Relaxed structures from a DFT study of Rh on Al's site in Ga3AlAs4 (P-43m)

They can include metastable forms and reference structures, such as a clean host or a free molecule. Learned potentials proposed many of the starting structures, and made any amorphous part.

A periodic cell (Al11As48Ga36Rh), relaxed in r2SCAN:
96
Lattice="5.6712 11.3425 5.6712 5.6712 5.6712 -11.3425 -5.6712 11.3425 -5.6712" pbc="T T T"
Ga 0.023 14.242 -14.215
As 4.247 24.113 -12.764
As 1.444 15.583 -12.729
Ga 2.843 14.144 -11.325
Al 0.013 16.998 -11.332
Ga 2.843 19.855 -11.329
As 7.032 18.466 -9.98
As 4.269 9.859 -9.94
As 1.426 12.727 -9.908
As -1.406 15.573 -9.924
As 4.255 15.583 -9.921
As 1.422 18.426 -9.921
As 4.246 21.297 -9.925
Ga 8.394 17.003 -8.618
Ga 2.873 5.696 -8.547
Ga 5.702 8.432 -8.524
Ga 2.85 11.285 -8.51
Ga -2.873 11.367 -8.469
Ga 5.661 14.148 -8.51
Ga 0.013 14.165 -8.497
Ga 2.839 17.008 -8.501
Ga -0.003 19.841 -8.507
Ga 5.652 19.866 -8.512
Ga 2.827 22.71 -8.511
As 9.816 18.305 -7.192
As 4.266 7.073 -7.075
As 1.418 9.902 -7.077
As 7.092 9.903 -7.1
As -1.402 12.744 -7.077
As 4.247 12.733 -7.093
As 1.416 15.601 -7.075
As 7.06 15.598 -7.113
As 4.248 18.439 -7.087
As 1.41 21.276 -7.096
As 7.08 21.268 -7.086
As 4.266 24.134 -7.117
Al 0.003 5.681 -5.686
Ga 2.846 8.494 -5.66
Al 0.012 11.327 -5.657
Al 5.689 11.342 -5.682
Ga 2.836 14.17 -5.673
Ga 8.54 14.245 -5.699
Al -0.008 17.016 -5.652
Al 5.662 17.012 -5.681
Ga 8.507 19.801 -5.704
Ga 2.823 19.856 -5.671
Al 5.655 22.697 -5.669
Ga -2.868 8.568 -5.647
Ga -2.847 14.108 -5.641
As 10.044 15.715 -4.372
As 4.267 9.929 -4.256
As 7.109 12.796 -4.277
As 4.245 15.606 -4.258
As 7.072 18.43 -4.261
As 1.435 7.055 -4.245
As -1.383 9.91 -4.227
As -4.16 12.59 -4.167
As 1.421 12.756 -4.249
As -1.426 15.578 -4.249
As 1.393 18.47 -4.23
As 4.222 21.279 -4.235
Ga 2.833 5.614 -2.822
Ga 0.02 8.471 -2.827
Ga 2.841 11.337 -2.833
Ga 0.014 14.184 -2.828
Ga 5.67 14.183 -2.848
Ga -2.836 17.005 -2.835
Ga 2.83 17.04 -2.842
Ga 5.66 19.85 -2.833
Ga -0.026 19.918 -2.795
Ga -2.727 11.312 -2.73
As 7.108 15.607 -1.45
As 1.404 4.187 -1.401
As -1.407 7.061 -1.406
As 4.249 7.063 -1.423
As 1.423 9.911 -1.416
As -1.369 12.781 -1.368
As 4.254 12.767 -1.422
As 1.417 15.624 -1.424
As 4.227 18.461 -1.404
As 1.307 21.387 -1.293
Rh -0.011 0.236 -0.011
Al 0.002 5.627 0.002
Ga 2.833 8.478 -0.008
Al 0 11.322 -0.001
Al 5.661 11.34 -0.007
Ga 2.829 14.194 -0.018
Ga 8.507 14.178 -0.01
Al -0.003 17.035 -0.003
As 1.41 7.064 1.411
As 4.23 9.927 1.393
As 7.079 12.76 1.406
As 4.254 15.596 1.409
As 1.418 18.44 1.417
Ga 5.635 14.13 2.84
Ga 2.832 17.014 2.833

A periodic cell (Al11As48Ga36Rh, charge +2), relaxed in r2SCAN with forces of up to 0.13 eV/Å left:
96
Lattice="5.6712 11.3425 5.6712 5.6712 5.6712 -11.3425 -5.6712 11.3425 -5.6712" pbc="T T T"
As 1.376 18.383 -15.633
Ga 2.848 11.342 -14.161
Ga 0.041 14.183 -14.175
Ga 2.844 16.975 -14.166
As 4.256 12.769 -12.753
As 4.247 18.441 -12.761
As 4.248 24.087 -12.759
As 1.414 15.601 -12.741
Rh 5.665 5.681 -11.341
Ga 2.831 8.514 -11.286
Al 0.004 11.348 -11.332
Al 5.671 11.356 -11.338
Ga -2.818 14.193 -11.347
Ga 2.847 14.181 -11.328
Al 0.003 17.023 -11.329
Al 5.671 17.01 -11.337
Ga 2.833 19.844 -11.333
Al 5.666 22.673 -11.34
As 4.252 9.946 -9.918
As 1.413 12.768 -9.924
As 7.084 12.771 -9.924
As -1.415 15.604 -9.922
As 4.252 15.611 -9.918
As 1.414 18.436 -9.918
As 7.095 18.442 -9.911
As 4.255 21.267 -9.922
As 7.086 24.085 -9.922
Ga 2.827 5.714 -8.499
Ga -0.01 8.523 -8.485
Ga 5.626 8.51 -8.501
Ga 8.489 11.336 -8.521
Ga -2.834 11.388 -8.509
Ga 2.824 11.361 -8.492
Ga 0.01 14.2 -8.506
Ga 5.655 14.175 -8.514
Ga 2.828 17.02 -8.501
Ga 8.494 16.967 -8.513
Ga 5.665 19.848 -8.497
Ga 2.836 22.679 -8.509
As 4.249 7.09 -7.072
As 1.415 9.933 -7.082
As 7.095 9.907 -7.099
As -1.405 12.762 -7.088
As 4.253 12.767 -7.081
As 1.412 15.613 -7.072
As 7.065 15.6 -7.083
As 4.247 18.433 -7.084
As 1.412 21.271 -7.091
As 7.097 21.256 -7.085
As 4.258 24.108 -7.105
As 9.96 18.384 -7.045
Al 0.005 5.677 -5.662
Ga 2.832 8.528 -5.658
Al 5.673 11.343 -5.688
Al 0.009 11.352 -5.664
Ga -2.833 14.181 -5.711
Ga 2.828 14.182 -5.669
Ga 8.493 14.175 -5.714
Al -0.021 17.017 -5.663
Al 5.652 17.017 -5.666
Ga 2.824 19.85 -5.677
Ga -2.835 8.511 -5.622
As 1.414 7.095 -4.253
As -1.401 9.93 -4.251
As 4.263 9.94 -4.254
As 1.419 12.765 -4.251
As 7.098 12.766 -4.253
As 4.245 15.6 -4.254
As 9.96 15.639 -4.299
As -1.432 15.578 -4.243
As 1.412 18.44 -4.236
As 7.067 18.433 -4.247
As 4.233 21.264 -4.244
Ga 0.051 2.841 -2.832
Ga 2.846 5.689 -2.842
Ga 0.01 8.509 -2.819
Ga 5.668 8.511 -2.839
Ga 2.837 11.349 -2.838
Ga 0.004 14.172 -2.832
Ga 5.66 14.179 -2.844
Ga 2.826 17.008 -2.828
Ga -0.049 19.849 -2.842
As 1.421 4.274 -1.413
As 4.256 7.096 -1.413
As 1.419 9.941 -1.414
As 4.252 12.763 -1.419
As 1.414 15.595 -1.408
As 7.092 15.59 -1.43
As 4.232 18.437 -1.409
As 1.368 21.311 -1.373
Ga 2.822 8.504 -0.012
Al 5.67 11.346 -0.015
Ga 2.839 14.176 0.001
As 4.252 9.93 1.4
As 7.089 12.762 1.402
As 4.255 15.581 1.433

A periodic cell (Al11As48Ga36Rh, charge -2, atomic moments summing to 1.4 μB), relaxed in r2SCAN:
96
Lattice="5.6712 11.3425 5.6712 5.6712 5.6712 -11.3425 -5.6712 11.3425 -5.6712" pbc="T T T"
As 1.411 15.613 -12.773
Al 0.03 11.343 -11.373
Ga 2.828 14.194 -11.363
Al -0.012 17.019 -11.359
Ga 2.842 19.868 -11.348
As 4.258 9.904 -9.935
As 1.424 12.767 -9.933
As -1.423 15.601 -9.93
As 4.256 15.599 -9.934
As 1.415 18.434 -9.937
As 4.257 21.29 -9.928
Ga 5.716 8.466 -8.546
Ga 2.848 11.33 -8.528
Ga -0.006 14.176 -8.509
Ga 5.684 14.191 -8.5
Ga 2.844 17.022 -8.514
Ga 5.681 19.865 -8.516
Ga 2.831 22.693 -8.495
Ga 5.615 25.564 -8.523
As 4.245 7.094 -7.101
As 1.414 9.93 -7.097
As 7.09 9.94 -7.091
As -1.424 12.765 -7.097
As 4.253 12.76 -7.095
As 1.422 15.598 -7.099
As 7.099 15.607 -7.086
As 4.268 18.433 -7.097
As 1.414 21.267 -7.079
As 7.106 21.279 -7.108
As 4.253 24.099 -7.074
As 10.016 18.343 -6.994
Ga 2.835 8.504 -5.68
Al -0.01 11.347 -5.683
Al 5.668 11.34 -5.67
Ga 2.838 14.178 -5.67
Al 0.007 17.012 -5.675
Al 5.689 17.02 -5.667
Ga 2.848 19.843 -5.675
Ga 8.543 19.808 -5.723
Al -0.025 5.67 -5.643
Ga -2.869 14.138 -5.626
Ga 8.519 14.221 -5.614
As -1.425 9.94 -4.261
As 4.245 9.927 -4.252
As -4.342 12.675 -4.346
As 7.074 12.75 -4.251
As 1.409 12.763 -4.254
As -1.415 15.613 -4.253
As 4.265 15.596 -4.256
As 1.425 18.42 -4.266
As 7.105 18.433 -4.252
As 4.31 21.261 -4.31
As 1.414 7.094 -4.248
As 9.874 15.663 -4.202
Ga -2.876 11.389 -2.88
Ga 5.678 19.839 -2.855
Ga 2.89 22.655 -2.887
Ga 2.819 5.659 -2.823
Ga -0.014 8.522 -2.842
Ga 5.672 8.507 -2.835
Ga 2.833 11.35 -2.826
Ga -0.002 14.197 -2.829
Ga 5.668 14.169 -2.823
Ga -2.815 17.046 -2.816
Ga 2.851 17.02 -2.838
Ga 8.456 16.983 -2.79
Ga 0.063 19.892 -2.819
As 1.477 21.337 -1.471
As 1.412 4.232 -1.411
As -1.418 7.091 -1.419
As 4.25 7.089 -1.416
As 1.415 9.927 -1.413
As -1.42 12.764 -1.421
As 4.249 12.76 -1.4
As 1.418 15.617 -1.413
As 7.037 15.588 -1.364
As 4.271 18.427 -1.416
As -1.403 18.482 -1.404
Ga 2.824 19.895 -0.06
Al -0.001 5.657 -0.004
Ga 2.847 8.52 0.018
Al 5.679 11.348 0.022
Al 0.001 11.357 -0.001
Ga 2.83 14.194 0.013
Ga 8.489 14.167 0.007
Al 0.004 17.051 0.001
Rh 0.003 22.506 0.001
As 1.414 7.09 1.414
As 4.262 9.936 1.434
As 1.419 12.759 1.419
As 7.093 12.76 1.438
As 4.241 15.606 1.435
As 1.407 18.488 1.402
Ga 2.815 17.046 2.81
Ga 2.879 11.389 2.88
Ga 5.624 14.133 2.879

A periodic cell (Al11As48Ga36Rh, charge -1, atomic moments summing to 2.1 μB), relaxed in r2SCAN:
96
Lattice="5.6712 11.3425 5.6712 5.6712 5.6712 -11.3425 -5.6712 11.3425 -5.6712" pbc="T T T"
As 1.417 15.594 -12.768
Al -0.001 17.007 -11.355
Ga 2.835 14.178 -11.35
Ga 2.842 19.852 -11.34
As 4.261 9.911 -9.929
As 1.421 12.755 -9.928
As -1.418 15.595 -9.931
As 4.259 15.592 -9.928
As 1.416 18.424 -9.932
As 4.26 21.273 -9.925
Ga 5.696 8.487 -8.518
Ga 2.844 11.33 -8.516
Ga -0.008 14.167 -8.511
Ga 5.682 14.178 -8.502
Ga 2.839 17.01 -8.51
Ga 0.001 19.844 -8.509
Ga 5.677 19.851 -8.507
Ga 2.835 22.682 -8.5
Ga 5.65 25.526 -8.519
As 4.254 7.081 -7.099
As 1.415 9.924 -7.092
As 7.089 9.928 -7.081
As -1.425 12.752 -7.091
As 4.256 12.754 -7.091
As 1.416 15.588 -7.096
As 7.1 15.593 -7.087
As 4.261 18.424 -7.09
As 1.414 21.264 -7.084
As 7.089 21.27 -7.088
As 4.255 24.092 -7.08
Ga 2.834 8.496 -5.682
Al -0.009 11.337 -5.675
Al 5.67 11.338 -5.668
Ga 2.836 14.173 -5.673
Al 0.007 17.009 -5.676
Al 5.686 17.009 -5.672
Ga 2.84 19.842 -5.673
Ga 8.523 19.829 -5.692
Al 5.676 22.679 -5.673
Ga -2.843 14.158 -5.648
Ga 8.522 14.184 -5.648
As 1.418 7.083 -4.253
As -1.423 9.922 -4.258
As 4.25 9.917 -4.258
As -4.272 12.73 -4.274
As 7.083 12.749 -4.251
As 1.413 12.753 -4.258
As -1.407 15.601 -4.255
As 4.261 15.593 -4.26
As 9.951 15.612 -4.275
As 1.422 18.42 -4.261
As 7.102 18.422 -4.254
As 4.265 21.259 -4.263
Ga 2.831 5.659 -2.83
Ga -0.005 8.507 -2.841
Ga 2.836 11.338 -2.835
Ga -2.843 11.358 -2.847
Ga 0.004 14.181 -2.833
Ga 5.671 14.171 -2.832
Ga -2.828 17.013 -2.83
Ga 2.845 17.011 -2.838
Ga 8.519 16.981 -2.847
Ga 5.677 19.837 -2.845
Ga 0.026 19.857 -2.821
Ga 2.827 22.651 -2.827
As 1.418 4.238 -1.414
As -1.414 7.083 -1.417
As 4.254 7.083 -1.417
As 1.418 9.92 -1.417
As -1.409 12.759 -1.411
As 4.254 12.752 -1.412
As 1.42 15.601 -1.415
As 7.082 15.589 -1.409
As -1.414 18.436 -1.416
As 4.267 18.42 -1.419
As 1.4 21.283 -1.394
Al 0.003 5.658 -0.002
Ga 2.843 8.508 0.008
Al 0.004 11.341 0
Al 5.673 11.338 0.013
Ga 2.838 14.18 0.004
Ga 8.5 14.166 0.003
Al 0.004 17.023 0.001
Al 5.673 17.007 0.002
Ga 2.828 19.854 -0.024
Rh 0.004 22.677 0
As 1.418 7.081 1.415
As 4.258 9.922 1.427
As 1.414 12.759 1.412
As 7.091 12.751 1.429
As 4.256 15.599 1.416
As 1.419 18.437 1.417
Ga 2.849 11.362 2.847
Ga 5.653 14.157 2.85
Ga 2.832 17.013 2.83
As 4.278 12.73 4.277

A periodic cell (Al11As48Ga36Rh, charge +1, atomic moments summing to 0.7 μB), relaxed in r2SCAN:
96
Lattice="5.6712 11.3425 5.6712 5.6712 5.6712 -11.3425 -5.6712 11.3425 -5.6712" pbc="T T T"
Ga 2.841 11.349 -14.168
Ga 0.032 14.188 -14.177
As 4.246 24.102 -12.762
As 1.425 15.602 -12.745
Ga 2.807 8.545 -11.33
Al -0.015 11.373 -11.329
Ga 2.847 14.181 -11.331
Al 0.007 17.026 -11.338
Ga 2.83 19.86 -11.341
Al 5.669 22.698 -11.341
As 4.25 9.94 -9.93
As 1.42 12.769 -9.917
As 7.087 12.771 -9.925
As -1.412 15.609 -9.925
As 4.254 15.614 -9.919
As 1.416 18.443 -9.921
As 7.082 18.458 -9.926
As 4.246 21.287 -9.931
Ga 2.848 5.716 -8.522
Ga -0.005 8.529 -8.497
Ga 5.642 8.496 -8.528
Ga -2.846 11.384 -8.485
Ga 2.837 11.354 -8.496
Ga 0.011 14.203 -8.507
Ga 5.668 14.188 -8.509
Ga 2.831 17.03 -8.501
Ga 8.495 17.022 -8.51
Ga 5.657 19.872 -8.506
Ga 2.831 22.702 -8.509
As 4.256 7.098 -7.078
As 1.418 9.937 -7.083
As 7.084 9.915 -7.106
As -1.399 12.77 -7.085
As 4.256 12.774 -7.085
As 1.415 15.619 -7.073
As 7.077 15.62 -7.086
As 4.246 18.45 -7.084
As 9.914 18.456 -7.064
As 1.413 21.287 -7.087
As 7.064 21.295 -7.088
As 4.248 24.126 -7.098
Ga 2.839 2.857 -5.67
Al 0.017 5.692 -5.677
Ga 2.838 8.528 -5.664
Al 0.01 11.354 -5.662
Al 5.679 11.356 -5.687
Ga -2.846 14.171 -5.703
Ga 2.835 14.192 -5.669
Ga 8.518 14.206 -5.702
Al -0.013 17.03 -5.66
Al 5.659 17.034 -5.67
Ga 2.825 19.868 -5.669
Ga -2.817 8.505 -5.636
As 4.267 9.946 -4.255
As -4.291 12.688 -4.298
As 1.422 12.772 -4.251
As 7.102 12.788 -4.261
As -1.432 15.588 -4.256
As 4.25 15.616 -4.255
As 10 15.651 -4.296
As 7.076 18.451 -4.257
As 1.427 7.096 -4.25
As -1.394 9.927 -4.245
As 1.407 18.461 -4.233
As 4.233 21.284 -4.239
Ga 0.005 2.859 -2.838
Ga 2.849 5.684 -2.833
Ga 0.018 8.509 -2.821
Ga 5.672 8.521 -2.835
Ga -2.827 11.32 -2.834
Ga 2.843 11.357 -2.837
Ga 0.004 14.189 -2.838
Ga 5.668 14.195 -2.844
Ga 2.831 17.03 -2.834
Ga -0.03 19.88 -2.812
As 1.414 4.268 -1.417
As -1.413 7.095 -1.413
As 4.257 7.105 -1.41
As 1.427 9.942 -1.41
As -1.423 12.775 -1.423
As 4.256 12.779 -1.418
As 1.411 15.614 -1.418
As 7.104 15.61 -1.438
As 4.254 18.442 -1.419
As 1.399 21.305 -1.328
Al 0.002 5.681 0.003
Ga 2.838 8.518 0.006
Al -0.002 11.35 -0.001
Al 5.671 11.363 -0.003
Ga 2.836 14.199 -0.007
As 4.256 9.952 1.421
As 7.083 12.776 1.419
As 4.257 15.616 1.407
As 1.423 18.43 1.421
Ga 2.823 5.669 2.824
Rh 5.646 11.377 5.631

A periodic cell (Al5As24Ga18Rh, charge +2), relaxed in HSE06:
48
Lattice="-5.6712 -5.6712 5.6712 -5.6712 5.6712 5.6712 -5.6712 0 -11.3425" pbc="T T T"
Ga -8.505 0.065 -8.498
As -7.098 1.448 -7.065
Ga -8.493 -2.816 -5.73
Al -5.68 0.003 -5.65
Ga -8.515 2.854 -5.609
As -9.974 -4.295 -4.308
As -7.103 -1.435 -4.256
As -9.917 1.401 -4.252
As -4.239 1.413 -4.24
Ga -11.393 -2.822 -2.834
Ga -2.847 -0.05 -2.84
Ga -8.494 -0.014 -2.827
Ga -11.268 2.85 -2.842
Ga -5.664 2.819 -2.826
As -9.916 -1.443 -1.432
As -4.287 -1.41 -1.419
As -12.747 1.445 -1.441
As -7.084 1.407 -1.414
As -9.923 4.272 -1.397
Ga -8.506 -2.855 -0.003
Al -11.33 0.001 -0.026
Al -5.684 0.004 0.023
Rh -0.012 0.004 0.013
Ga -8.506 2.819 -0.004
As -12.726 -1.412 1.414
As -7.097 -1.441 1.427
As -1.39 -1.375 1.379
As -9.926 1.408 1.41
As -4.269 1.447 1.443
As -7.091 4.273 1.394
Ga -5.622 -2.82 2.826
Ga -14.166 -0.054 2.833
Ga -8.519 -0.015 2.823
Ga -11.349 2.818 2.821
Ga -5.747 2.854 2.841
As -4.242 -1.398 4.239
As -12.778 1.412 4.232
As -7.097 1.401 4.25
As -7.036 -4.296 4.303
As -9.908 -1.437 4.253
Al -11.336 0 5.644
Ga -8.505 2.848 5.604
Ga -8.515 -2.821 5.724
Al -5.673 0.008 5.671
As -7.105 -1.394 7.103
As -9.923 1.442 7.068
Ga -8.51 0.067 8.496
As -9.977 -1.352 9.978

A periodic cell (Al5As24Ga18Rh, charge +1, net moment 1 μB), relaxed in HSE06:
48
Lattice="-5.6712 -5.6712 5.6712 -5.6712 5.6712 5.6712 -5.6712 0 -11.3425" pbc="T T T"
Ga -8.56 0.054 -8.45
As -7.088 1.44 -7.074
Ga -8.505 -2.838 -5.715
Al -11.342 0.029 -5.669
Al -5.669 0.007 -5.657
Ga -8.493 2.874 -5.65
As -9.984 -4.323 -4.348
As -12.738 -1.408 -4.271
As -7.107 -1.424 -4.266
As -9.919 1.446 -4.262
Ga -11.364 -2.857 -2.864
Ga -11.31 2.897 -2.864
Ga -5.682 -2.837 -2.849
Ga -8.507 0.007 -2.842
Ga -2.832 -0.028 -2.813
As -12.737 1.454 -1.452
As -7.108 -4.252 -1.44
As -9.921 -1.438 -1.442
As -4.287 -1.406 -1.416
As -15.537 -1.315 -1.427
As -7.084 1.414 -1.413
As -9.917 4.275 -1.407
Ga -8.506 -2.838 0
Al -11.33 0.01 -0.029
Al -5.682 0.008 0.031
Ga -8.504 2.832 0
As -9.905 -4.254 1.439
As -12.723 -1.405 1.416
As -7.088 -1.44 1.445
As -1.477 -1.313 1.435
As -9.923 1.413 1.414
As -7.091 4.277 1.409
As -4.277 1.454 1.452
Ga -11.328 -2.836 2.848
Ga -14.179 -0.031 2.813
Ga -8.504 0.006 2.843
Ga -5.647 -2.859 2.866
Ga -5.699 2.897 2.863
As -9.908 -1.42 4.268
As -4.274 -1.409 4.273
As -7.09 1.446 4.263
As -7.035 -4.32 4.356
Ga -8.513 2.876 5.649
Ga -8.509 -2.834 5.713
Al -11.342 0.012 5.658
Rh -5.672 5.576 5.673
As -9.921 1.441 7.08
Ga -8.451 0.05 8.452

A periodic cell (Al5As24Ga18Rh), relaxed in HSE06 with forces of up to 0.11 eV/Å left:
48
Lattice="-5.6712 -5.6712 5.6712 -5.6712 5.6712 5.6712 -5.6712 0 -11.3425" pbc="T T T"
As -7.1 1.437 -7.073
Ga -8.539 -2.892 -5.696
Al -5.675 0.008 -5.66
Ga -8.5 2.909 -5.69
As -10.041 -4.398 -4.411
As -7.123 -1.434 -4.283
As -9.931 1.483 -4.271
As -4.226 1.409 -4.228
Ga -11.343 -2.912 -2.902
Ga -8.521 0.017 -2.861
Ga -11.359 2.939 -2.881
Ga -5.694 -2.831 -2.846
Ga -2.805 -0.013 -2.787
As -9.932 -1.447 -1.463
As -15.449 -1.255 -1.512
As -12.728 1.454 -1.464
As -7.121 -4.262 -1.448
As -4.287 -1.404 -1.419
As -7.086 1.411 -1.418
As -9.921 4.273 -1.41
Ga -8.508 -2.829 -0.002
Al -11.332 0.006 -0.036
Al -5.683 0.004 0.035
Ga -8.507 2.832 -0.001
As -12.727 -1.404 1.418
As -9.928 1.412 1.418
As -7.095 4.275 1.41
As -7.081 -1.451 1.463
As -1.563 -1.243 1.505
As -4.287 1.453 1.459
Ga -11.322 -2.831 2.843
Ga -14.212 -0.016 2.785
Ga -5.671 -2.914 2.901
Ga -8.494 0.016 2.858
Ga -5.659 2.935 2.874
Ga -2.962 0.041 2.959
As -9.896 -1.428 4.28
As -4.317 -1.438 4.314
As -7.086 1.483 4.269
As -6.978 -4.399 4.414
Ga -8.479 -2.889 5.688
Al -11.343 0.012 5.659
Al -5.674 0.045 5.671
Ga -8.512 2.911 5.692
Rh -5.668 5.375 5.666
As -7.029 -1.44 7.027
As -9.915 1.436 7.074
Ga -8.381 0.038 8.382

A periodic cell (Al5As24Ga18Rh, charge -1, net moment 3 μB), relaxed in HSE06:
48
Lattice="-5.6712 -5.6712 5.6712 -5.6712 5.6712 5.6712 -5.6712 0 -11.3425" pbc="T T T"
As -7.085 1.414 -7.104
Ga -8.524 -2.839 -5.658
Al -5.67 0.008 -5.683
Ga -8.516 2.839 -5.698
As -9.944 -4.271 -4.272
As -7.086 -1.404 -4.258
As -9.928 1.423 -4.257
Ga -11.326 -2.842 -2.851
Ga -5.672 -2.821 -2.832
Ga -8.508 0.012 -2.839
Ga -2.824 0.019 -2.829
Ga -11.366 2.835 -2.84
As -7.088 -4.246 -1.412
As -9.926 -1.402 -1.414
As -4.247 -1.415 -1.416
As -12.775 1.414 -1.409
As -7.083 1.426 -1.418
As -9.927 4.256 -1.425
Ga -8.508 -2.822 -0.002
Al -11.354 0.005 0.004
Al -5.662 0.006 -0.004
Rh -0.004 -0.002 0.003
Ga -8.509 2.847 -0.003
As -9.927 -4.247 1.41
As -12.767 -1.416 1.415
As -7.089 -1.402 1.411
As -9.932 1.426 1.416
As -4.241 1.415 1.409
As -7.088 4.255 1.421
Ga -11.343 -2.822 2.829
Ga -5.689 -2.841 2.847
Ga -14.189 0.02 2.824
Ga -8.508 0.012 2.836
Ga -2.825 -0.027 2.82
Ga -5.649 2.838 2.839
As -7.069 -4.272 4.268
As -9.929 -1.404 4.254
As -4.26 -1.417 4.255
As -7.087 1.423 4.255
As -4.277 4.269 4.274
Ga -8.491 -2.841 5.652
Al -11.346 0.007 5.681
Al -5.674 -0.004 5.672
Ga -8.5 2.838 5.694
As -7.087 -1.418 7.086
As -9.931 1.414 7.102
As -7.073 4.262 7.072
Ga -8.52 -0.025 8.52

A periodic cell (Al5As24Ga18Rh, charge -2, net moment 2 μB), relaxed in HSE06:
48
Lattice="-5.6712 -5.6712 5.6712 -5.6712 5.6712 5.6712 -5.6712 0 -11.3425" pbc="T T T"
As -7.08 1.405 -7.107
Al -5.665 0.01 -5.688
Ga -8.505 2.867 -5.738
Ga -8.55 -2.877 -5.63
As -10.008 -4.344 -4.346
As -7.097 -1.395 -4.27
As -9.936 1.471 -4.269
Ga -11.298 -2.884 -2.889
Ga -14.123 -0.032 -2.884
Ga -8.524 0.032 -2.854
Ga -5.684 -2.805 -2.828
Ga -2.797 0.057 -2.801
Ga -11.407 2.873 -2.843
As -15.527 -1.36 -1.478
As -7.095 -4.244 -1.411
As -9.939 -1.4 -1.428
As -4.242 -1.405 -1.423
As -12.767 1.411 -1.407
As -7.08 1.431 -1.425
As -9.919 4.262 -1.431
Ga -8.508 -2.799 -0.001
Al -11.355 0.004 0.006
Al -5.662 0.004 -0.006
Ga -8.509 2.851 -0.002
As -9.921 -4.244 1.41
As -12.774 -1.407 1.421
As -7.077 -1.4 1.428
As -9.936 1.431 1.423
As -4.249 1.411 1.405
As -7.097 4.261 1.428
As -1.488 -1.361 1.476
Ga -11.333 -2.806 2.826
Ga -14.217 0.056 2.798
Ga -5.61 2.873 2.84
Ga -5.714 -2.883 2.884
Ga -8.493 0.032 2.852
Ga -2.892 -0.032 2.881
As -7.005 -4.343 4.342
As -9.919 -1.396 4.268
As -4.298 -1.436 4.298
As -7.08 1.47 4.267
Ga -8.464 -2.878 5.625
Al -11.352 0.01 5.687
Al -5.673 0.017 5.671
Ga -8.511 2.868 5.735
Rh -5.672 5.468 5.669
As -7.046 -1.437 7.042
As -9.935 1.405 7.104

A periodic cell (Al5As24Ga18Rh, charge -3, net moment 1 μB), relaxed in HSE06:
48
Lattice="-5.6712 -5.6712 5.6712 -5.6712 5.6712 5.6712 -5.6712 0 -11.3425" pbc="T T T"
As -7.047 -1.308 -9.944
As -7.105 1.403 -7.119
As -9.96 -1.464 -7.04
Ga -8.527 2.889 -5.752
Rh -11.341 -5.651 -5.666
Al -11.336 -0.005 -5.664
Al -5.678 0.024 -5.709
Ga -8.545 -2.899 -5.599
As -9.928 -4.371 -4.258
As -12.707 -1.465 -4.287
As -7.082 -1.381 -4.261
As -9.937 1.471 -4.265
Ga -11.272 -2.904 -2.873
Ga -8.519 0.042 -2.854
Ga -2.838 0.065 -2.863
Ga -5.669 -2.785 -2.808
Ga -14.145 -0.092 -2.832
Ga -11.427 2.878 -2.847
As -7.046 -4.214 -1.353
As -9.934 -1.376 -1.414
As -4.22 -1.394 -1.413
As -15.62 -1.3 -1.376
As -12.771 1.397 -1.398
As -7.074 1.442 -1.423
As -9.921 4.256 -1.423
Ga -8.5 -2.767 0.008
Al -11.35 0.02 0.024
Al -5.649 0.021 -0.007
Ga -8.501 2.86 0.006
As -9.955 -4.214 1.371
As -12.777 -1.396 1.426
As -7.067 -1.372 1.428
As -9.926 1.444 1.441
As -4.228 1.402 1.414
As -7.078 4.253 1.438
Ga -11.333 -2.787 2.825
Ga -2.854 -0.092 2.844
Ga -5.722 -2.899 2.881
Ga -8.481 0.044 2.87
Ga -14.157 0.065 2.874
Ga -5.57 2.882 2.867
As -7.067 -4.362 4.263
As -9.92 -1.382 4.276
As -7.062 1.474 4.281
Ga -8.452 -2.895 5.609
Al -11.323 0.024 5.724
Ga -8.471 2.891 5.766
As -9.893 1.404 7.131

A periodic cell (Al5As24Ga18Rh, charge -4), relaxed in HSE06:
48
Lattice="-5.6712 -5.6712 5.6712 -5.6712 5.6712 5.6712 -5.6712 0 -11.3425" pbc="T T T"
As -9.942 -1.444 -7.06
As -7.063 1.373 -7.15
As -9.996 4.317 -7.002
Ga -8.516 2.84 -5.786
Rh -11.33 -5.664 -5.666
Al -11.335 -0.022 -5.662
Al -5.646 0.031 -5.709
Ga -8.552 -2.863 -5.579
As -9.981 -4.334 -4.309
As -12.727 -1.445 -4.268
As -7.055 -1.354 -4.25
As -9.935 1.462 -4.264
As -12.672 4.32 -4.333
Ga -11.256 -2.87 -2.877
Ga -5.661 -2.774 -2.798
Ga -14.198 -0.12 -2.777
Ga -8.516 0.05 -2.847
Ga -2.788 0.088 -2.812
Ga -11.461 2.842 -2.845
As -7.069 -4.207 -1.363
As -4.197 -1.406 -1.401
As -9.936 -1.345 -1.391
As -12.805 1.385 -1.367
As -7.071 1.452 -1.421
As -9.928 4.249 -1.446
Ga -8.501 -2.749 0.011
Al -11.373 0.022 0.042
Al -5.633 0.022 -0.025
Ga -8.502 2.876 0.005
As -9.931 -4.208 1.386
As -12.802 -1.409 1.417
As -7.064 -1.343 1.411
As -4.194 1.383 1.382
As -9.934 1.456 1.435
As -7.073 4.245 1.456
Ga -11.341 -2.776 2.817
Ga -2.799 -0.122 2.789
Ga -14.204 0.09 2.824
Ga -5.739 -2.872 2.891
Ga -8.488 0.053 2.861
Ga -5.541 2.838 2.857
As -7.012 -4.336 4.324
As -9.943 -1.356 4.265
As -7.064 1.459 4.281
Ga -8.444 -2.863 5.59
Al -11.353 0.029 5.726
Ga -8.482 2.841 5.797
As -9.933 1.375 7.162
